DFT results

## (0 0 1)-oriented CeRuSn surface (space group C2/m), d_slab = 9.6 Å
SevenNet-l3i5 (machine-learned potential) results
specific surface energy: 0.90 J m-2

## (10-10)-oriented ZrOsAs surface (space group P-62m), d_slab = 22.7 Å
rev-vdW-DF2 results
remark: doubtful: it includes the strain energy of another functional's geometry
specific surface energy: 2.22 J m-2

## (1 0 0)-oriented MgNiSn2 surface (space group Cmmm), d_slab = 4.6 Å
r2SCAN meta-GGA results
specific surface energy: 0.85 J m-2

## YScO4 (space group Cm), (010) surface, 5.3 Å film
r2SCAN meta-GGA results
specific surface energy: 1.47 J m-2

## Au3Ag2 (space group P4/m), (110) surface, 18.0 Å film
r2SCAN meta-GGA results
specific surface energy: 1.14 J m-2

## (11-20)-oriented SrPbSe2 surface (space group R-3m), d_slab = 6.5 Å
MS0 results
remark: doubtful: it includes the strain energy of another functional's geometry
specific surface energy: 0.68 J m-2

## Co4Ni (space group Immm), (010) surface, 7.0 Å film
TM results
remark: doubtful: it includes the strain energy of another functional's geometry
specific surface energy: 3.05 J m-2

## MgIr2O6 (space group P42/mnm), (001) surface, 13.9 Å film
MACE-MPA-0 (machine-learned potential) results
specific surface energy: 1.67 J m-2

## (1 0 0)-oriented LaMn2GeSi surface (space group I4mm), d_slab = 6.0 Å
HSE06 hybrid DFT results
remark: doubtful: it includes the strain energy of another functional's geometry
specific surface energy: 1.51 J m-2

## (0 1 0)-oriented BaAg2Te2 surface (space group Pnma), d_slab = 9.2 Å
DFT-LDA results
remark: doubtful: it includes the strain energy of another functional's geometry
specific surface energy: 0.52 J m-2

## HgPb2Br4 (space group C2/m), (110) surface, 12.7 Å film
optPBE-vdW results
remark: doubtful: it includes the strain energy of another functional's geometry
specific surface energy: 0.21 J m-2

## (0 0 1)-oriented V4Rh surface (space group C2/m), d_slab = 7.9 Å
rev-vdW-DF2 results
remark: doubtful: it includes the strain energy of another functional's geometry
specific surface energy: 3.08 J m-2

## (1 0 1)-oriented Tl2SeBr6 surface (space group I4/m), d_slab = 5.9 Å
r2SCAN+rVV10 results
remark: doubtful: it includes the strain energy of another functional's geometry
specific surface energy: 0.14 J m-2

## (10-10)-oriented ZrCu3 surface (space group P63/mmc), d_slab = 9.7 Å
MEAM (force field) results
specific surface energy: 1.94 J m-2

## (0 1 0)-oriented Co4PdNi surface (space group Amm2), d_slab = 7.6 Å
PET-OMat-S (machine-learned potential) results
specific surface energy: 2.16 J m-2

## (10-11)-oriented AlB2-type MgB2 surface (space group P6/mmm), d_slab = 10.6 Å
SevenNet-l3i5 (machine-learned potential) results
specific surface energy: 1.58 J m-2

## Sr2Au2Al (space group Fdd2), (100) surface, 8.1 Å film
r2SCAN+D4+SOC results
remark: doubtful: it includes the strain energy of another functional's geometry
specific surface energy: 0.79 J m-2

## (10-10)-oriented LuPdAl surface (space group P-62m), d_slab = 6.2 Å
MACE-MPA-0 (machine-learned potential) results
specific surface energy: 1.25 J m-2

## (1 0 1)-oriented Co4PdAl5 surface (space group P4/mmm), d_slab = 8.3 Å
r2SCAN+rVV10 results
remark: doubtful: it includes the strain energy of another functional's geometry
specific surface energy: 2.65 J m-2

## (0 0 1)-oriented WVO4 surface (space group P-421m), d_slab = 11.1 Å
r2SCAN meta-GGA results
specific surface energy: 1.26 J m-2

## (10-10)-oriented CsNiI3 surface (space group P63/mmc), d_slab = 13.7 Å
DFT (PBEsol) results
remark: not the ground state
specific surface energy: 0.09 J m-2

## (10-10)-oriented Fr3OI surface (space group P63/mmc), d_slab = 14.1 Å
TM results
remark: doubtful: it includes the strain energy of another functional's geometry
specific surface energy: 0.12 J m-2

## (1 1 0)-oriented YScRuAg surface (space group P4mm), d_slab = 7.0 Å
HSE12s+SOC results
remark: doubtful: it includes the strain energy of another functional's geometry
specific surface energy: 1.43 J m-2

## (1 0 0)-oriented HfTiCu3 surface (space group P4/nmm), d_slab = 4.8 Å
HSE06 hybrid DFT results
remark: doubtful: it includes the strain energy of another functional's geometry
specific surface energy: 2.12 J m-2

## (1 0 1)-oriented V5W4Ru surface (space group P4/mmm), d_slab = 8.9 Å
AM05 results
remark: doubtful: it includes the strain energy of another functional's geometry
specific surface energy: 3.87 J m-2

## CdSiP2 (space group I-42d), (110) surface, 6.0 Å film
PET-OMAD-S (machine-learned potential) results
specific surface energy: 0.83 J m-2

## InGa3PSb3 (space group P1), (010) surface, 10.7 Å film
r2SCAN+SOC results
remark: doubtful: it includes the strain energy of another functional's geometry
specific surface energy: 0.47 J m-2

## NaCuZrTe3 (space group Pnma), (001) surface, 10.8 Å film
HSE06 hybrid DFT results
specific surface energy: 0.25 J m-2

## (1 0 0)-oriented Pt3Si surface (space group Pnma), d_slab = 13.8 Å
DFT (PBEsol) results
specific surface energy: 1.96 J m-2

## NbMoRuC (space group P-6m2), (11-20) surface, 6.0 Å film
DFT (PBEsol) results
specific surface energy: 2.94 J m-2

## YCo4Sn2Ge4 (space group I-42m), (001) surface, 12.5 Å film
HSE06 hybrid DFT results
remark: doubtful: it includes the strain energy of another functional's geometry
specific surface energy: 1.46 J m-2

## Sc2HfIr2 (space group P-3m1), (11-20) surface, 4.5 Å film
DFT (PBEsol) results
specific surface energy: 1.73 J m-2